DFT results

monoclinic Cs2CeU2Se6 (C2/m, #12) by r²SCAN+rVV10 -> magnitude of m_s(Ce) with SOC 1.02 Bohr magnetons, magnitude of m_s(U) with SOC 2.21 Bohr magnetons, net spin moment with SOC 5.76 μB per formula unit
orthorhombic NiIrPt2 (Cmmm, #65) by r2SCAN -> magnitude of m_s(Ni) with SOC 1.07 Bohr magnetons, magnitude of m_s(Ir) with SOC 0.21 Bohr magnetons, magnitude of m_s(Pt) with SOC 0.16 Bohr magnetons, net spin moment with SOC 1.53 μB per formula unit
YbNiO3 (P21/c) by r²SCAN+U -> magnitude of m_s(Yb) with SOC 0.86 Bohr magnetons, net spin moment with SOC 0.09 μB per formula unit
triclinic CaCuW2O8 (P-1, #2) by r2SCAN -> magnitude of m_s(Cu) with SOC 0.66 Bohr magnetons
monoclinic TlMnF4·H2O (C2/c, #15) by r²SCAN+U -> magnitude of m_s(Mn) with SOC 3.26 Bohr magnetons
tetragonal Hf3Fe2Ag (P4/mmm, #123) by r2SCAN -> magnitude of m_s(Fe) with SOC 1.47 Bohr magnetons
rhombohedral Ti4Co3Ir (R-3m, #166) by r2SCAN -> magnitude of m_s(Ti) with SOC 0.11 Bohr magnetons, magnitude of m_s(Co) with SOC 1.51 Bohr magnetons, magnitude of m_s(Ir) with SOC 0.15 Bohr magnetons, net spin moment with SOC 3.56 μB per formula unit
rhombohedral MnTi3Sn2(PO4)6 (R3, #146) by r²SCAN+U -> magnitude of m_s(Mn) with SOC 4.17 Bohr magnetons, net spin moment with SOC 5.00 μB per formula unit